Computed values

HSE06 on r2SCAN geometries gives an O atom (neighbours Zn at 1.93 Å (which has 4 O), Zn at 1.99 Å (4 O), Zn at 2.17 Å (4 O), In at 2.21 Å (4 O); 2.41 Å from the defect) at an O vacancy holding two H (charge +1; as two H on metals; the missing O was bonded to 2 In, 1 Ga and 1 Zn; nearest metals In at 2.1 Å, Zn at 2.2 Å, Ga at 2.3 Å, In at 2.7 Å and Zn at 3.1 Å) in non-crystalline InGaZnO$_4$ (remark: a learned potential made the glass; the structure isn't a minimum in HSE06; this form is never the stable one in HSE06) an isotropic ¹⁷O hyperfine constant a$_{iso}$ of -46.3 MHz, a ¹⁷O hyperfine tensor eigenvalue closest to zero of -21.2 MHz, an intermediate-magnitude principal value of the ¹⁷O hyperfine tensor of -21.5 MHz and a largest-magnitude principal value of the ¹⁷O hyperfine tensor of -96.2 MHz.
CCSD(T)//ωB97X-D3(BJ) predicts that the gas-phase dissociative electron attachment e⁻ + P(OMe)2 → P(OMe) + OCH3⁻ (remark: not checked against measurements) has a 0 K thermochemical limit for the reaction of 2.06 eV.
transition-state theory on optB88-vdW//r2SCAN+rVV10 gives CF3COOH adsorbed on methylated amorphous SiO$_2$ with 2.8 Si-CH$_3$/nm² and 1.4 OH/nm² (model of SiOCH) (1.45 nm² surface unit cell) (remark: not checked against measurements; one patch of a glass that a learned potential made; the slab may have a lower form) an Arrhenius activation energy for molecular desorption (250 °C) of 0.79 eV, a log10 of the rate constant for non-dissociative desorption in s⁻¹ at 150 °C of 8.2, a log10 of the rate constant for non-dissociative desorption in s⁻¹ at 250 °C of 10.0, a log10 of the rate constant for non-dissociative desorption in s⁻¹ at 350 °C of 11.2 and a log10 of the rate constant for non-dissociative desorption in s⁻¹ at 450 °C of 12.0.
PBE0-D3(BJ)//ωB97X-D3(BJ) predicts that electron-impact ion-pair formation from gas-phase AuCl(PF$_3$) producing AuCl⁻ and PF$_3$⁺ (remark: not checked against measurements) has a 0 K thermochemical limit for the reaction of 11.47 eV.